Simulation summary

r2SCAN+rVV10 predicts that a surface O atom (bonded to Ge, and to Ta of the adsorbate; level with the adsorbate-free surface's top heavy atom) beside the adsorbed product of the step O-H* + Ta(NMe2)5 → O-Ta(NMe2)4* + HNMe2 on (2×1)-reconstructed Ge(100) surface with one Ge–OH and one Ge–H per dimer, all Ge–OH on the same side of the row (adsorbate coverage of 0.78 per nm²) (remark: the product may have lower forms) has an oxygen–germanium bond length of 1.75 Å and a r(O_surf–Ta_ads) of 1.96 Å.